Simulation summary

PBEsol run on Nb₃Ta₂Mo₂ (R-3m) finished: bulk modulus = 216 GPa
SevenNet-l3i5 (machine-learned potential) run on Pb₄SnS₄Se (R3m) finished: bulk modulus = 51 GPa